Calculated properties

According to r2SCAN meta-GGA, Ba3 Hg1 Nb2 O9 (space group P-3m1) has a modulus of rigidity (G) of 41 GPa and a Young's modulus E of 113 GPa. According to r2SCAN+rVV10, a (001)-oriented surface of Bi4 O8 Te1 Y2 (space group P4/mmm) has an ionization potential of 5.11 eV.